formula & symmetry & system & functional & remark & result \\
\hline
beta-silicon nitride & - & O$_{\mathrm{N}}$-B$_{\mathrm{Si}}$, 3-coordinate N site, mean N–Si bond length 1.74 Å, spin-only moments 1 μB (charge -1) and 0 μB (charge -2), charge -1 in a higher-lying local minimum & HSE & one charge is never the lowest (negative U); the pair isn't bound at some charges; such energies were too low in their lab check & vertical photoionization energy (electron release from charge -2) 3.43 eV; vertical emission energy if radiative (hole capture at charge -2) 2.34 eV \\
AlI$_{3}$ adsorbed on (110)-oriented, Al/Co-terminated CoAl after prior adsorption of 6.6 CO per nm² & - & supercell area of 0.91 nm² & optB88-vdW//rev-vdW-DF2 & the same calculation in rev-vdW-DF2 missed its lab check on clean surfaces; an adsorbate has partly split; it may split as it lands; a ligand has nearly left the adsorbed molecule; it binds differently on the clean surface & change in adsorption energy from the clean surface (positive if weaker) 1.84 eV \\
molybdenum & Im$\bar{3}$m & interstitial B paired with interstitial H, supercell of 108 sites, d(B–H) = 3.88 Å, no host neighbors in common, CN(B–Mo) = 6, CN(H–Mo) = 4 & PBEsol on rescaled r²SCAN geometries & not checked against measurements & binding energy (positive if they attract) 0.071 eV \\
cobalt disilicide & Fm$\bar{3}$m & randomly distributed Pt_Co substitutional defects, concentration 36% on the cobalt sublattice, 12.1 per 100 sites overall & GGA-PBEsol & - & root-mean-square displacement of the atoms from their lattice sites 0.13 Å; largest principal strain against the perfect crystal at equal volume (in any cell, uncertain by up to 2 points) 0.5 % \\
a-InGaO (In:Ga = 1:1) & - & Ga atom (bonded to 5 O; 3.14 Å from the defect) at an O vacancy (charge +2; the missing O was bonded to 3 In and 1 Ga; nearest metals In at 2.4 Å, In at 2.4 Å, Ga at 2.5 Å, In at 2.6 Å and Ga at 3.1 Å) & LAK on r²SCAN geometries & such values missed their lab check; a learned potential made the glass; includes a lasting rearrangement of the glass & quadrupole coupling C_Q of ⁷¹Ga -14.5 MHz \\
Ta$_{2}$AlC & P6$_{3}$/mmc & N$_{\mathrm{i}}$ migration, at the energy maximum along the (001) in-plane migration path, 2 Al and 1 Ta around N & r²SCAN & - & vibrational energy ħω of N in the fixed host (lower of two modes across the path) 67 meV; vibrational energy ħω of N in the fixed host (higher of two modes across the path) 81 meV \\
wurtzite gallium nitride & P6$_{3}$mc & F$_{\mathrm{i}}$-Mn$_{\mathrm{Ga}}$, charge +2, spin 1/2, about Cs symmetry, nucleus: Ga with 4 N at 1.93 to 1.99 Å, 3.19 Å from the atom with the most spin, mean of 2 alike & HSE & may be spin-contaminated; the sign means little, as η is near 1 & quadrupole coupling eQVzz/h of ⁶⁹Ga 13.1 MHz; field-gradient asymmetry η 0.95 \\
cubic boron nitride & - & Ni$_{\mathrm{B}}$ center, charge +1, spin 1, about Cs symmetry, nucleus: N with 4 B at 1.55 to 1.57 Å, 3.97 Å from the atom with the most spin, mean of 2 alike & HSE & - & principal ¹⁴N hyperfine value (smallest in size) 1.48 MHz; principal ¹⁴N hyperfine value (middle in size) 1.53 MHz; principal ¹⁴N hyperfine value (largest in size) 3.59 MHz; core-polarization part of the isotropic ¹⁴N hyperfine coupling -0.55 MHz \\
aqueous equilibrium [Cu(C3H4N2)2]⁺ + C3H4N2 ⇌ [Cu(C3H4N2)3]⁺ & - & ligand, in any protonation state: imidazole & r²SCAN-D4/SMD//B3LYP-D4 with 12 explicit outer waters & the same calculation in ωB97M-V/SMD missed its lab check; the method's mean absolute error on like measurements is 2.9 log units & log10 of the binding constant at 25 °C 1.8 \\
gas-phase ligand exchange Rh(EtCp)(CO)2 + AlCl3 → RhCl(CO)2 + Al(EtCp)Cl2 & - & - & r²SCAN-D4//ωB97X-D3(BJ) & not checked against measurements & transition-state enthalpy at 298 K (relative to the separated reactants, singlet path, step 1 of 2) 12.2 kJ/mol \\
Si vacancy with added 3 H near the interface of Si$_{3}$N$_{4}$ on Si(001) & - & distance from interface 1 into the Si: 1.2 Å & r²SCAN & one site in one model; includes a wider rearrangement of the stack; the carrier is trapped on other atoms nearby; not checked against measurements & passivation reaction energy (negative if exothermic) exchanging atoms with H2 molecules (Fermi level at mid-gap of Si) -1.20 eV \\
a bilayer of HfSSe (Se-Hf-S from the bottom) on HfS2 in AbC BaC stacking & - & sites lettered from the bottom, anions in capitals, strained to a common lattice & DFT-LDA & not checked against measurements & energy relative to AbC AcB stacking 4.55 meV per unit cell; interlayer spacing between the facing atomic planes 2.942 Å; electrostatic potential step (vacuum above minus below) -63.3 mV; interlayer shear mode of rigid layers 12.7 cm-1; interlayer breathing mode of rigid layers 31.1 cm-1 \\
densified non-crystalline SiO$_{2}$ & - & reaction Si-O + H2 → Si-H + H-O of one molecule with one Si-O bond, on average for 3 bonds taken as representative & PBE0-D3(BJ) on r²SCAN+rVV10 geometries & barely checked against measurements; the glass is a bond-switching model; probably about 0.2 eV too low, to judge by coupled cluster on molecules; at some sites a higher saddle may lie on the way & transition-state energy (relative to the free gas and the empty glass) 2.68 eV; activation barrier (from the molecule's lowest state beside the bond) 2.54 eV \\
amorphous InGaZnO4 & - & In atom (neighbours O at 2.00, 2.13 and 2.15 Å; H at 1.73 Å; nearest metal Zn at 3.29 Å; 1.73 Å from the defect) at an O vacancy with one H 3.5 Å away (charge -1; as H on metal; the missing O was bonded to 3 In and 1 Zn; the metals nearest to the vacant site are Zn at 1.5 Å, Zn at 1.7 Å, Zn at 1.8 Å, Zn at 2.4 Å and Zn at 3.2 Å) & r²SCAN ΔSCF & not checked against measurements; a learned potential made the glass; metals trap two of the electrons, and in HSE06 such forms are almost never as stable as charge +1; includes a lasting rearrangement of the glass; without the cell's charged background, about 0.2 eV higher per unit of positive charge & core-level In 3d binding-energy shift (relative to its element's mean in the defect-free film) -0.14 eV \\
the aqueous equilibrium [Bi(C2H8N2)(H2O)5]³⁺ ⇌ [Bi(C2H8N2)(OH)(H2O)4]²⁺ + H⁺ & - & ligand, in any protonation state: ethylenediamine & LC-ωPBE-D3(BJ)/SMD//B3LYP-D4 with no outer waters and a literature proton hydration energy & the same calculation in ωB97M-V/SMD missed its lab check; the method's mean absolute error on like measurements is 4.1 log units & pKa at 25 °C 0.5 \\
hexagonal lanthana & - & O$_{\mathrm{i}}$-Al$_{\mathrm{La}}$, charge +1, spin 1/2, about C1 symmetry, nucleus: La with 7 O at 2.34 to 2.72 Å, 4.79 Å from the atom with the most spin & r²SCAN on HSE06 geometries & - & net spin on the atom (in its Voronoi cell) 0.006 electrons \\